Computed values

At the r2SCAN on HSE06 geometries level, Ag_i in β-Si3N4 (charge -2, spin 1/2, about Cs symmetry, nucleus: N with 3 Si at 1.69 to 1.83 Å, 1.83 Å from the atom with the most spin, mean of 2 alike) (remark: this charge is never the stable one) shows a quadrupole coupling eQVzz/h of ¹⁴N of -1.99 MHz and a net spin on the atom (in its Voronoi cell) of 0.032 electrons.
According to r2SCAN on HSE06 geometries, Zr_Al-Va_Al in wurtzite AlN (charge 0, spin 1, about Cs symmetry, nucleus: N with 3 Al at 1.87 to 1.89 Å, with the most spin, mean of 2 alike) has a quadrupole coupling eQVzz/h of ¹⁴N of 5.40 MHz and a net spin on the atom (in its Voronoi cell) of 0.814 electrons.
At the r2SCAN on HSE06 geometries level, O_N-Va_B in h-BN (at the measured lattice, charge -1, spin 1/2, about C2v symmetry, nucleus: N with 2 B at 1.39 to 1.40 Å, with the most spin, mean of 2 alike) shows a quadrupole coupling eQVzz/h of ¹⁴N of -0.79 MHz and a net spin on the atom (in its Voronoi cell) of 0.442 electrons.
According to PBEsol on HSE06 geometries, C_O-N_O in HfO2 (Pca2_1) (charge 0, spin 1/2, on the O site with 4 Hf at a mean 2.18 Å and the O site with 4 Hf at a mean 2.18 Å, about C1 symmetry, nucleus: N with 1 C at 1.45 Å and 4 Hf at 2.13 to 2.53 Å, part of the defect, 1.45 Å from the atom with the most spin) (remark: the electron may be partly the host's own; the sign means little, as η is near 1) has a quadrupole coupling eQVzz/h of ¹⁴N of -2.66 MHz.